## HF adsorbate on the Al/Co-terminated CoAl(110) facet
rev-vdW-DF2 results
remark: this method missed its lab check
adsorption energy (negative if bound): -0.25 eV

## alpha-quartz SiO2 (P3221), Re on Si's site, charge -1, spin 2, about C2 symmetry, nucleus: O with 2 Si at 1.60 to 1.62 Å, 4.04 Å from the atom with the most spin, mean of 2 alike
PBEsol on HSE06 geometries results
remark: the ground state is unsure
isotropic ¹⁷O hyperfine coupling a: -1.19 MHz
axial ¹⁷O hyperfine coupling b (A∥ = a + 2b): -0.25 MHz
quadrupole coupling eQVzz/h of ¹⁷O: -4.98 MHz
net spin on the atom (in its Voronoi cell): 0.005 electrons